{"formula": "w-AlN", "case": "neutral V_{N} defect", "xc": "r²SCAN with the RPA's correction", "formation energy of a neutral vacancy of the highest-electronegativity element, including the random phase approximation correction [eV]": 6.69}